[r2SCAN + Landauer transport] H at the Σ9 (114)[1-10] symmetric tilt boundary in face-centred cubic Ir, interstitial solute, 0.8×10¹⁴ atoms/cm² (remark: this method missed its lab check on pure metals' clean boundaries; a lower structure may exist; may not be converged): specific resistance added to the clean boundary's = -0.017 fΩ m², specific resistance = 0.533 fΩ m², mean electron reflection probability = 52.1 %, Landauer conductance per area = 0.9783 ×10¹⁵ S/m²
[PBEsol + Landauer transport] titanium incorporated on the nickel sublattice at the Σ5 (210) symmetric tilt grain boundary about [001] in CsCl-type NiAl, segregant areal density 1.36 nm^-2 (remark: the same calculation in r2SCAN missed its lab check on pure metals' clean boundaries; may not be converged): specific resistance added to the clean boundary's = 0.336 fΩ m², specific resistance = 1.12 fΩ m², mean electron reflection probability = 53.4 %, Landauer conductance per area = 0.4770 ×10¹⁵ S/m²
[LDA + Landauer transport] Mn_Si at the Σ3 (112)[1-10] STGB in fluorite-type CoSi2, segregant areal density 2.89 nm^-2 (remark: the same calculation in r2SCAN missed its lab check on pure metals' clean boundaries; what a magnetic solute adds depends strongly on the functional; may not be converged): specific resistance added to the clean boundary's = 0.42 fΩ m², specific resistance = 2.00 fΩ m², mean electron reflection probability = 62.1 %, Landauer conductance per area = 0.3105 ×10¹⁵ S/m²
[LAK + Landauer transport] Ni at the Σ9 (114)[1-10] symmetric tilt grain boundary in fcc Cu, substituting for Cu, 0.92 solute atoms per nm² (remark: the same calculation in r2SCAN missed its lab check on pure metals' clean boundaries; a lower structure may exist; the solute hardly binds there; the solute's site lies off the boundary plane; may not be converged): specific resistance added to the clean boundary's = 0.009 fΩ m², specific resistance = 0.132 fΩ m², mean electron reflection probability = 12.9 %, Landauer conductance per area = 0.9838 ×10¹⁵ S/m²
[r2SCAN + Landauer transport] bcc W Σ3 (112)[1-10] coherent twin boundary with Ru at the boundary, substitutional solute on the W site, 1.36 atoms nm⁻² (remark: this method missed its lab check on pure metals' clean boundaries; the functionals differ widely on the added resistance; may not be converged): specific resistance added to the clean boundary's = 0.014 fΩ m², specific resistance = 1.01 fΩ m², mean electron reflection probability = 45.8 %, Landauer conductance per area = 0.4542 ×10¹⁵ S/m²
[PBEsol + Landauer transport] Ni substituting for Al at the Σ3 (111)[1-10] symmetric tilt grain boundary in CsCl-type RuAl, segregant areal density 3.24 nm^-2 (remark: the same calculation in r2SCAN missed its lab check on pure metals' clean boundaries; may not be converged; its magnetic state is unsure): specific resistance added to the clean boundary's = 0.37 fΩ m², specific resistance = 1.87 fΩ m², mean electron reflection probability = 72.1 %, Landauer conductance per area = 0.3863 ×10¹⁵ S/m²
[LAK + Landauer transport] Zn at the Σ11 (113)[1-10] symmetric tilt grain boundary in bcc Mo, substituting for Mo, 3.04 solute atoms per nm² (remark: the same calculation in r2SCAN missed its lab check on pure metals' clean boundaries; may not be converged): specific resistance added to the clean boundary's = 0.345 fΩ m², specific resistance = 1.25 fΩ m², mean electron reflection probability = 59.6 %, Landauer conductance per area = 0.4749 ×10¹⁵ S/m²
[r2SCAN + Landauer transport] W at the Σ9 (114)[1-10] symmetric tilt grain boundary in fcc Rh, substituting for Rh, 0.82 solute atoms per nm² (remark: this method missed its lab check on pure metals' clean boundaries; may not be converged): specific resistance added to the clean boundary's = 0.022 fΩ m², specific resistance = 0.432 fΩ m², mean electron reflection probability = 50.6 %, Landauer conductance per area = 1.172 ×10¹⁵ S/m²
[LAK + Landauer transport] Mg at the (20-21)[1-210] symmetric tilt boundary in hexagonal close-packed Ru, substitutional solute on the Ru site, 1.39 atoms nm⁻² (remark: the same calculation in r2SCAN missed its lab check on pure metals' clean boundaries; may not be converged): specific resistance added to the clean boundary's = 0.1 fΩ m², specific resistance = 0.566 fΩ m², mean electron reflection probability = 46.0 %, Landauer conductance per area = 0.8123 ×10¹⁵ S/m²
[PBEsol + Landauer transport] Mn_Sc at the Σ3 (112)[1-10] STGB in L1₂ Al3Sc, segregant areal density 0.61 nm^-2 (remark: the same calculation in r2SCAN missed its lab check on pure metals' clean boundaries; what a magnetic solute adds depends strongly on the functional; may not be converged): specific resistance added to the clean boundary's = 0.1 fΩ m², specific resistance = 1.84 fΩ m², mean electron reflection probability = 50.9 %, Landauer conductance per area = 0.2769 ×10¹⁵ S/m²
[PBEsol + Landauer transport] twinned bicrystal of MnP-type NiSi with carbon in the interstices of its (101) twin boundary, segregant areal density 0.99 nm^-2 (remark: the same calculation in r2SCAN missed its lab check on pure metals' clean boundaries; a lower structure may exist; may not be converged): specific resistance added to the clean boundary's = 0.33 fΩ m², specific resistance = 1.93 fΩ m², mean electron reflection probability = 55.0 %, Landauer conductance per area = 0.2846 ×10¹⁵ S/m²
[LAK + Landauer transport] Co substituting for Al at the Σ5 (310)[001] symmetric tilt grain boundary in θ-CuAl2, segregant areal density 2.2 nm^-2 (remark: the same calculation in r2SCAN missed its lab check on pure metals' clean boundaries; may include another fault beside the boundary; may not be converged): specific resistance added to the clean boundary's = 0.232 fΩ m², specific resistance = 0.756 fΩ m², mean electron reflection probability = 40.7 %, Landauer conductance per area = 0.5384 ×10¹⁵ S/m²
[PBEsol + Landauer transport] Ru substituting for Si at the (101) twin boundary in C54 TiSi2, 1.24 solute atoms per nm², with a the shortest axis and c the longest (remark: the same calculation in r2SCAN missed its lab check on pure metals' clean boundaries; may not be converged): specific resistance added to the clean boundary's = 0.361 fΩ m², specific resistance = 1.33 fΩ m², mean electron reflection probability = 46.1 %, Landauer conductance per area = 0.3464 ×10¹⁵ S/m²
[r2SCAN + Landauer transport] silicon impurity at the Σ5 (210)[001] symmetric tilt boundary in fcc aluminum, substitutional solute on the Al site, 5.61 atoms nm⁻² (remark: this method missed its lab check on pure metals' clean boundaries; the solute changed the boundary's structure; may not be converged): specific resistance added to the clean boundary's = -0.009 fΩ m², specific resistance = 0.428 fΩ m², mean electron reflection probability = 37.7 %, Landauer conductance per area = 0.8799 ×10¹⁵ S/m²
[r2SCAN + Landauer transport] tantalum incorporated on the silicon sublattice at the [1-10]-axis (112) symmetric tilt grain boundary of C11b-phase MoSi2, segregant areal density 1.22 nm^-2 (remark: this method missed its lab check on pure metals' clean boundaries; the functionals differ widely on the added resistance; may not be converged; sensitive to the cell, as the crystal has few channels): specific resistance added to the clean boundary's = -1.8 fΩ m², specific resistance = 13.0 fΩ m², mean electron reflection probability = 62.8 %, Landauer conductance per area = 0.04828 ×10¹⁵ S/m²